DFT results

We ran LDA on RuPt [P4/mmm] and found that its atomic volume is 13.8 A^3/atom.

When WMoNb<sub>2</sub>S<sub>10</sub> [P-4m2] is calculated with r2SCAN, the atomic volume is 25.8 A^3/atom.

When In2Sb2Se3Te3 [P2/m] is calculated with r²SCAN+D3(BJ), the atomic volume is 29.0 A^3/atom.

We ran r2SCAN on V<sub>2</sub>MgO<sub>5</sub> [Cmcm] and found that its atomic volume is 11.0 A^3/atom.